Simulation summary

When a nearest-neighbor Sn$_\text{Hf}$–Nb$_\text{Hf}$ pair in monoclinic HfO$_{2}$ (charge 0, spin 1/2, about C1 symmetry, nucleus: Hf with 7 O at 2.05 to 2.26 Å, 4.04 Å from the atom with the most spin) is calculated with DD-PBE0 on HSE06 geometries (remark: hardly checked against measurements for such a metal; the isotropic part lacks core polarization), the Hf-177 isotropic HFCC is 5.38 MHz and the dipolar ¹⁷⁷Hf hyperfine coupling constant T (A∥ = a$_{iso}$ + 2T) is 0.55 MHz.